β-sodium manganese dioxide | r2SCAN+U | E$_{f}$: -2.05 eV atom⁻¹
Al$_{2}$CoMn [I4/mmm] | r2SCAN | E$_{f}$: -0.35 eV atom⁻¹